Simulation summary

Task: estimate the r2SCAN on HSE06 geometries result for the Ta$_{Hf}$–Al$_{Hf}$ center in HZO (HfZrO$_{4}$) in No. 7 (polar orthorhombic phase, Hf and Zr in alternate (001) planes, charge -1, spin 1/2, about C1 symmetry, nucleus: Zr with 7 O at 2.02 to 2.31 Å, 3.43 Å from the atom with the most spin) (remark: hardly checked against measurements for such a metal; the isotropic part lacks core polarization; in a test radical the isotropic part was over 25% off the all-electron value).
Answer: axial ⁹¹Zr hyperfine coupling b (A∥ = a + 2b) -0.67 MHz